When InAl6Sb7 (R3m, No. 160) is calculated with PET-OMat-S (machine-learned potential), the heat of formation is -0.13 eV per atom.
When ordered In0.25Ga0.5Al0.25Sb (R3m, No. 160) is calculated with SCAN (remark: doubtful: it includes the strain energy of another functional's geometry), the heat of formation is -0.15 eV per atom.